First-principles data

According to HSE06 (on a learned potential's structures, which DFT didn't relax again where its forces were small, with any size correction from that potential's own relaxations, and in HSE06's lattice), Ba$_{4}$ThHf$_{3}$O$_{12}$ (space group #128) (ion: O, by: vacancy, directions: 3) (remark: here with no correction for the supercell's size) has an activation energy for oxygen migration in all three dimensions by the vacancy mechanism, calculated with HSE06 of 0.99 eV.
At the r2SCAN level, the (100) surface of BaPt12 (space group I4/mmm) shows a surface energy per unit area of 1.4 J/m^2.
According to r2SCAN, TlMg$_{5}$Cd$_{2}$AlSe$_{8}$ (space group #11) has an average volume per atom of 27 Å³/atom.
According to r2SCAN, Lu3Bi(BO3)4 (space group R3) has a self-trapping energy of the electron polaron of 1.46 eV, a separation between the self-trapped electron level and the bottom of the conduction band of 3.30 eV and an energy gain from electron self-localization on a metal or metalloid atom of 1.46 eV.